DFT results

Task: estimate the r2SCAN result for HfZrO$_{4}$ (Pc) ((001) plane strained biaxially by -1%).
Answer: longest center-to-vertex distance in the O coordination polyhedron 2.256 Å and out-of-plane strain ε$_{⊥}$ for the (001) orientation 0.638 %